{"compound": "hafnium triselenide (HfSe3)", "system": "substitutional S impurity at the Se site (3-fold site) in a sheet, 1 in 48", "method": "HISS", "calculated widest gap near the Fermi level [eV]": 1.586, "calculated gap between filled and empty levels [eV]": 1.586}
{"compound": "Ca6NiAs2", "space_group": "P-62m", "system": "neutral missing Ca atom (11-fold site), 27-atom cell", "method": "LDA", "density of states within about 0.4 eV of the Fermi level [states/eV per atom]": 0.598, "net spin moment of the cell [μB]": 0.000, "largest spin moment on one atom [μB]": 0.000}
{"compound": "Sr4Al5Ga", "space_group": "Amm2", "method": "PET-OMAD-S (machine-learned potential)", "remark": "doubtful: the cell and its end members may not have kept one structure", "energy of mixing from Sr2Ga3 and Sr2Al3 in the Cmcm structure [meV/atom]": -1.192}
{"compound": "(11-20)-oriented BeZn3Se4 surface", "space_group": "R3m", "system": "9.7 Å film", "method": "HISS", "remark": "doubtful: it includes the strain energy of another functional's geometry", "surface energy [J/m2]": 0.4}
{"compound": "CsTe2O6", "space_group": "Fd-3m", "method": "TM", "density of states within about 0.4 eV of the Fermi level [states/eV per atom]": 0.060}
{"compound": "magnesium telluride (MgTe)", "space_group": "P42/mnm", "system": "(100)-oriented surface, 11.6 Å film", "method": "r²SCAN", "electron affinity [eV]": 3.3}
{"compound": "Mn4NiAuN2", "space_group": "P-6m2", "method": "r²SCAN", "remark": "doubtful", "bulk modulus [GPa]": 129}
{"compound": "(10-10)-oriented Y3Cu2In3 surface", "space_group": "P-62m", "system": "19.4 Å film", "method": "HSE03", "density of states within about 0.2 eV of the Fermi level [states/eV per atom]": 0.662}